Computed values

r2SCAN+rVV10 gives magnesium telluride (MgTe) (space group R-3m, #166) (at T = 300 K) a phonon frequency at 50% of cumulative κ_lat (grain size 100 nm) of 44 1/cm and a phonon frequency at 90% of cumulative κ_lat (grain size 100 nm) of 84 1/cm.
r²SCAN gives Zn2GaO2N (space group Cmc21, #36) (at T = 600 K) a phonon frequency at 50% of cumulative κ_lat (grain size 100 nm) of 91 1/cm and a phonon frequency at 90% of cumulative κ_lat (grain size 100 nm) of 189 1/cm.
r2SCAN+U gives ZnCoO3 (space group C2/c, #15) (at T = 600 K) a phonon frequency at 50% of cumulative κ_lat (grain size 100 nm) of 68 1/cm and a phonon frequency at 90% of cumulative κ_lat (grain size 100 nm) of 208 1/cm.
r2SCAN+rVV10 predicts that copper tantalum telluride (Cu3TaTe4) (space group P-43m, #215) (at T = 600 K) has a phonon frequency at 50% of cumulative κ_lat (grain size 100 nm) of 38 1/cm and a phonon frequency at 90% of cumulative κ_lat (grain size 100 nm) of 77 1/cm.